* RbZn4P3 in R-3m: M06 theoretical band gap 1.75 eV